Calculated properties

Compound & System & Theory & Remark & Result \\
\hline
substitutional N at the O site in amorphous In₂O₃ & site: O, original bonds: O–In 2.07 Å, O–In 2.08 Å, O–In 2.14 Å & HSE06 (relaxed in HSE06) & a learned potential made the glass; not checked against measurements, and a related check on crystals missed; one site in one model & reaction energy of filling the O vacancy (negative if favourable) (from ½N2, charge 0 when empty and -1 when filled, Fermi level at the conduction band minimum) 1.47 eV; reaction energy of filling the O vacancy (negative if favourable) (from ½N2, charge +2 when empty and -1 when filled, Fermi level at the conduction band minimum) 2.48 eV \\
substitutional Cl at the O site in amorphous Ga₂O₃ & site mean & DD-PBE0 & a learned potential made the glass; not checked against measurements & reaction energy of filling the O vacancy (negative if favourable) (from ½Cl2, charge 0 when empty and +1 when filled, Fermi level at the conduction band minimum) 0.12 eV; reaction energy of filling the O vacancy (negative if favourable) (from ½Cl2, charge +2 when empty and +1 when filled, Fermi level at the conduction band minimum) -2.85 eV \\
N on O's site in amorphous InGaZnO4 of low density (4.75 g/cm³) & at an O site originally bonded to In at 2.11 Å, In at 2.14 Å, In at 2.26 Å & HISS & a learned potential made the glass; not checked against measurements, and a related check on crystals missed; one site in one model & reaction energy of filling the O vacancy (negative if favourable) (from ½N2, charge 0 when empty and -1 when filled, Fermi level at the conduction band minimum) 0.74 eV; reaction energy of filling the O vacancy (negative if favourable) (from ½N2, charge +2 when empty and -1 when filled, Fermi level at the conduction band minimum) -0.99 eV \\
F on O's site in amorphous In-Ga-Zn oxide (In:Ga:Zn = 3:1:2) & at an O site originally bonded to In at 2.10 Å, In at 2.18 Å, In at 2.21 Å, In at 2.27 Å & HISS & a learned potential made the glass; not checked against measurements; one site in one model & reaction energy of filling the O vacancy (negative if favourable) (from ½F2, charge 0 when empty and +1 when filled, Fermi level at the conduction band minimum) -4.98 eV; reaction energy of filling the O vacancy (negative if favourable) (from ½F2, charge +2 when empty and +1 when filled, Fermi level at the conduction band minimum) -5.27 eV \\
F on O's site in amorphous In-Ga-Zn oxide (In:Ga:Zn = 1:3:6) & at an O site originally bonded to Ga at 1.82 Å, Zn at 1.87 Å, Zn at 1.94 Å & HSE06 hybrid DFT & a learned potential made the glass; not checked against measurements; one site in one model & reaction energy of filling the O vacancy (negative if favourable) (from ½F2, charge 0 when empty and +1 when filled, Fermi level at the conduction band minimum) -3.56 eV; reaction energy of filling the O vacancy (negative if favourable) (from ½F2, charge +2 when empty and +1 when filled, Fermi level at the conduction band minimum) -4.71 eV \\
N on O's site in amorphous In-Ga oxide (In:Ga = 2:1) & at an O site originally bonded to In at 2.08 Å, In at 2.14 Å, In at 2.15 Å, In at 2.40 Å & HSE06 (relaxed in HSE06) & a learned potential made the glass; not checked against measurements, and a related check on crystals missed; one site in one model & reaction energy of filling the O vacancy (negative if favourable) (from ½N2, charge 0 when empty and -1 when filled, Fermi level at the conduction band minimum) 0.83 eV; reaction energy of filling the O vacancy (negative if favourable) (from ½N2, charge +2 when empty and -1 when filled, Fermi level at the conduction band minimum) 1.06 eV \\
F-doped amorphous In-Zn-O (one F_O, In:Zn = 1:3) & on a fourfold-coordinated O site with Zn (1.99, 2.02 Å) and In (2.13, 2.30 Å) neighbors in the defect-free host & r2SCAN meta-GGA & a learned potential made the glass; not checked against measurements; one site in one model & reaction energy of filling the O vacancy (negative if favourable) (from ½F2, charge 0 when empty and +1 when filled, Fermi level at the conduction band minimum) -4.49 eV; reaction energy of filling the O vacancy (negative if favourable) (from ½F2, charge +2 when empty and +1 when filled, Fermi level at the conduction band minimum) -3.82 eV \\
N-doped amorphous In-Zn-O (one N_O, In:Zn = 1:2) & site: O, original bonds: O–Zn 1.86 Å, O–Zn 1.90 Å, O–Zn 1.90 Å & HISS & a learned potential made the glass; not checked against measurements, and a related check on crystals missed; one site in one model & reaction energy of filling the O vacancy (negative if favourable) (from ½N2, charge 0 when empty and -1 when filled, Fermi level at the conduction band minimum) 0.80 eV; reaction energy of filling the O vacancy (negative if favourable) (from ½N2, charge +2 when empty and -1 when filled, Fermi level at the conduction band minimum) -0.27 eV \\
fluorine substituting for oxygen in amorphous indium gallium zinc oxide (In:Ga:Zn = 4:1:1) & site: O, original bonds: O–In 2.07 Å, O–In 2.10 Å, O–In 2.23 Å & HISS & a learned potential made the glass; not checked against measurements; one site in one model & reaction energy of filling the O vacancy (negative if favourable) (from ½F2, charge 0 when empty and +1 when filled, Fermi level at the conduction band minimum) -4.88 eV; reaction energy of filling the O vacancy (negative if favourable) (from ½F2, charge +2 when empty and +1 when filled, Fermi level at the conduction band minimum) -4.96 eV \\
Cl-doped amorphous In-Zn-O (one Cl_O, In:Zn = 5:1) & O site with d(O–Zn) = 1.90 Å and d(O–In) = 2.09, 2.22 Å in the defect-free cell & r2SCAN meta-GGA & a learned potential made the glass; not checked against measurements; one site in one model & reaction energy of filling the O vacancy (negative if favourable) (from ½Cl2, charge 0 when empty and +1 when filled, Fermi level at the conduction band minimum) -4.02 eV; reaction energy of filling the O vacancy (negative if favourable) (from ½Cl2, charge +2 when empty and +1 when filled, Fermi level at the conduction band minimum) -0.98 eV \\
N on O's site in amorphous In-Ga-Zn oxide (In:Ga:Zn = 10:1:1) & at an O site originally bonded to Zn at 1.97 Å, In at 2.13 Å, Ga at 2.15 Å, In at 2.21 Å & DD-PBE0 & a learned potential made the glass; not checked against measurements, and a related check on crystals missed; one site in one model & reaction energy of filling the O vacancy (negative if favourable) (from ½N2, charge +2 when empty and -1 when filled, Fermi level at the conduction band minimum) 1.26 eV \\
fluorine substituting for oxygen in amorphous indium gallium zinc oxide (In:Ga:Zn = 4:2:3) & oxygen site, original nearest neighbors: Ga 1.80 Å, Zn 1.89 Å, In 2.14 Å & HISS & a learned potential made the glass; not checked against measurements; one site in one model & reaction energy of filling the O vacancy (negative if favourable) (from ½F2, charge 0 when empty and +1 when filled, Fermi level at the conduction band minimum) -4.24 eV; reaction energy of filling the O vacancy (negative if favourable) (from ½F2, charge +2 when empty and +1 when filled, Fermi level at the conduction band minimum) -5.16 eV \\
N-doped amorphous Ga-Zn-O (one N_O, Ga:Zn = 2:1) & site: O, original bonds: O–Ga 1.84 Å, O–Ga 1.86 Å, O–Ga 1.87 Å & HISS & a learned potential made the glass; not checked against measurements, and a related check on crystals missed; one site in one model & reaction energy of filling the O vacancy (negative if favourable) (from ½N2, charge 0 when empty and -1 when filled, Fermi level at the conduction band minimum) -2.12 eV; reaction energy of filling the O vacancy (negative if favourable) (from ½N2, charge +2 when empty and -1 when filled, Fermi level at the conduction band minimum) -4.56 eV \\
N-doped amorphous Ga-Zn-O (one N_O, Ga:Zn = 1:2) & at an O position whose bonds to Zn were 1.96, 1.97, 1.99 and 2.00 Å long before the defect was created & HISS & a learned potential made the glass; not checked against measurements, and a related check on crystals missed; one site in one model & reaction energy of filling the O vacancy (negative if favourable) (from ½N2, charge 0 when empty and -1 when filled, Fermi level at the conduction band minimum) -0.50 eV; reaction energy of filling the O vacancy (negative if favourable) (from ½N2, charge +2 when empty and -1 when filled, Fermi level at the conduction band minimum) -1.82 eV \\
chlorine substituting for oxygen in amorphous indium gallium zinc oxide (In:Ga:Zn = 1:2:1) & 3-fold O site, pre-defect distances 1.84/1.87 Å to Ga and 2.33 Å to Zn & DD-PBE0 & a learned potential made the glass; not checked against measurements; one site in one model & reaction energy of filling the O vacancy (negative if favourable) (from ½Cl2, charge 0 when empty and +1 when filled, Fermi level at the conduction band minimum) -1.84 eV; reaction energy of filling the O vacancy (negative if favourable) (from ½Cl2, charge +2 when empty and +1 when filled, Fermi level at the conduction band minimum) -2.86 eV \\
N-doped amorphous In-Ga-O (one N_O, In:Ga = 1:1) & 3-fold O site, pre-defect distances 1.84/1.86 Å to Ga and 2.08 Å to In & r2SCAN meta-GGA & a learned potential made the glass; not checked against measurements, and a related check on crystals missed; one site in one model & reaction energy of filling the O vacancy (negative if favourable) (from ½N2, charge 0 when empty and -1 when filled, Fermi level at the conduction band minimum) 0.58 eV; reaction energy of filling the O vacancy (negative if favourable) (from ½N2, charge +2 when empty and -1 when filled, Fermi level at the conduction band minimum) 1.67 eV \\